| Crystal | Space group | Functional | Energy of mixing from Cs3K2AgSb2 and Cs3K2CuSb2 in the R-3m structure [meV/atom] |
|---|---|---|---|
| AgCuK4Cs6Sb4 | P2/m | HSE06 | 0.854 |